DFT results

According to DFT-r2SCAN, F at a Σ = 19 (116)[1-10] symmetric tilt GB in body-centred cubic Mo (solute coverage of one atom per 0.61 nm²) (remark: not checked against measurements) has a free surface segregation energy E_seg (bulk Mo substitutional reference, most stable site on either fracture surface, exothermic negative) of -5.72 eV.

At the DFT-r2SCAN level, germanium segregated at the Mo(001)∥TiN(001) coincidence interface (interfacial solute density of one atom per 0.79 nm², 8:9 surface cells in coincidence at 45°, TiN side strained by -0.7% and -0.7%) (remark: not checked against measurements; an idealized interface, with no sites tried inside the TiN) shows a free-surface segregation energy of a solute from a substitutional site in bulk Mo to the Mo fracture surface (negative if bound) of -2.55 eV.